Calculations on In3N2As (space group I-4m2) with DFT (PBEsol) (remark: doubtful) yield a phonon-induced electrical resistivity parallel to the basal plane at 300 K of 113.9 μΩ cm, an e-ph resistivity at 300 K (I ∥ c) of 201.0 μΩ cm, an electron-phonon coupling constant λ of 0.352 and a mean free path of electrons at 300 K of 7.938 nm.

With r2SCAN meta-GGA, we obtain for WNb2Al (space group P4/mmm) a phonon-induced electrical resistivity parallel to the basal plane at 300 K of 28.36 μΩ cm, an e-ph resistivity at 300 K (I ∥ c) of 53.35 μΩ cm, an electron-phonon coupling constant λ of 0.418 and a mean free path of electrons at 300 K of 4.539 nm.

With r2SCAN meta-GGA, we obtain for HfZrCu intermetallic (space group P4/mmm, No. 123) a phonon-induced electrical resistivity parallel to the basal plane at 300 K of 31.16 μΩ cm, an e-ph resistivity at 300 K (I ∥ c) of 48.18 μΩ cm, an electron-phonon coupling constant λ of 0.329 and a mean free path of electrons at 300 K of 6.271 nm.

Calculations on TiGaAl2 intermetallic (space group I4/mmm, No. 139) (on the lattice of ZrGaAl2) with DFT (PBEsol) yield a phonon-induced electrical resistivity parallel to the basal plane at 300 K of 12.95 μΩ cm, an e-ph resistivity at 300 K (I ∥ c) of 15.91 μΩ cm, an electron-phonon coupling constant λ of 0.214 and a mean free path of electrons at 300 K of 11.48 nm.

With DFT (PBEsol), we obtain for Ti2Se (space group P63/mmc) (on the lattice of Hf2Se) (remark: doubtful) a phonon-induced electrical resistivity parallel to the basal plane at 300 K of 89.36 μΩ cm, an e-ph resistivity at 300 K (I ∥ c) of 409.2 μΩ cm, an electron-phonon coupling constant λ of 0.239 and a mean free path of electrons at 300 K of 2.677 nm.

Calculations on ThCr2Si2-type LaCo2Si2 with DFT (PBEsol) yield a phonon-induced electrical resistivity parallel to the basal plane at 300 K of 26.20 μΩ cm, an e-ph resistivity at 300 K (I ∥ c) of 11.72 μΩ cm, an electron-phonon coupling constant λ of 0.243 and a mean free path of electrons at 300 K of 7.851 nm.

Calculations on ordered W0.25Mo0.75 (space group P4/nmm, No. 129) with r2SCAN meta-GGA yield a phonon-induced electrical resistivity parallel to the basal plane at 300 K of 6.037 μΩ cm, an e-ph resistivity at 300 K (I ∥ c) of 7.140 μΩ cm, an electron-phonon coupling constant λ of 0.355 and a mean free path of electrons at 300 K of 13.27 nm.

Calculations on Zr3AuAl3Si2 (zirconium gold aluminum silicide) (space group P-62m, No. 189) with DFT (PBEsol) (remark: doubtful) yield a phonon-induced electrical resistivity parallel to the basal plane at 300 K of 169.7 μΩ cm, an e-ph resistivity at 300 K (I ∥ c) of 178.4 μΩ cm, an electron-phonon coupling constant λ of 1.198 and a mean free path of electrons at 300 K of 2.533 nm.

Calculations on La2Ag3NiAl2 intermetallic (space group P3m1, No. 156) (on the lattice of La2Pd3NiAl2) with r2SCAN meta-GGA yield a phonon-induced electrical resistivity parallel to the basal plane at 300 K of 32.10 μΩ cm, an e-ph resistivity at 300 K (I ∥ c) of 137.8 μΩ cm, an electron-phonon coupling constant λ of 0.683 and a mean free path of electrons at 300 K of 3.923 nm.

Calculations on TaW5Mo2 intermetallic (space group I4/mmm, No. 139) with r2SCAN meta-GGA yield a phonon-induced electrical resistivity parallel to the basal plane at 300 K of 4.664 μΩ cm, an e-ph resistivity at 300 K (I ∥ c) of 4.698 μΩ cm, an electron-phonon coupling constant λ of 0.225 and a mean free path of electrons at 300 K of 21.87 nm.

With r2SCAN meta-GGA, we obtain for CaRh2Ge2 (space group I4/mmm) a phonon-induced electrical resistivity parallel to the basal plane at 300 K of 16.99 μΩ cm, an e-ph resistivity at 300 K (I ∥ c) of 8.953 μΩ cm, an electron-phonon coupling constant λ of 0.212 and a mean free path of electrons at 300 K of 14.53 nm.

Calculations on ZrTiSb (zirconium titanium antimonide) (space group P4/nmm, No. 129) with r2SCAN meta-GGA yield a phonon-induced electrical resistivity parallel to the basal plane at 300 K of 21.19 μΩ cm, an e-ph resistivity at 300 K (I ∥ c) of 57.35 μΩ cm, an electron-phonon coupling constant λ of 0.293 and a mean free path of electrons at 300 K of 6.695 nm.